* cubic PtAl in P213, no. 198, Pt on Al's site paired with one Al vacancy: PBEsol + transition-state theory with r2SCAN vibrations (remark: the same calculation in r2SCAN missed its lab check on diffusion in compounds) log10(D_defect / cm² s⁻¹) at 300 °C -12.8
* vacuum-separated Hf0.5Zr0.5O2 (101) slab containing 8 cation planes and constructed from the tetragonal structure (space group P42/nmc), indices in the a, b, c = 3.6, 3.6, 5.2 Å setting, Hf/Zr alternating plane by plane, after adsorption of 4 H2O per side per 45 Å² cell: r2SCAN+rVV10 (remark: not checked against measurements; sensitive to the arrangement of H; the k-mesh can miss a band edge) average ionization potential of the two surfaces 5.82 eV, average electron affinity (EA) of the top and bottom surfaces 1.06 eV, calculated bandgap energy (counting any surface states) 4.8 eV
* As in place of one Mo atom 4.1 Å below the Si-terminated Mo3Si(110) surface: BEEF-vdW on rescaled rev-vdW-DF2 geometries (remark: the same calculation in rev-vdW-DF2 missed its lab check on pure metals) energy change on replacing one molybdenum atom with arsenic drawn from gaseous AsH3 less 3/2 H2, the removed atom going to solid molybdenum 1.11 eV
* H interstitial near the amorphous Al2O3/amorphous InGa3Zn2O8 interface, d = 3.0 Å from interface 2 into a-InGa3Zn2O8, bonding: 1 O (q = +1), 1 Ga + 1 In (q = -1): HISS (remark: one site in one model; a metastable level in HSE06; not converged with the cell's size; the same calculation in HSE06 missed its lab check) 0/-1 CTL referenced to the VBM of amorphous InGa3Zn2O8 1.00 eV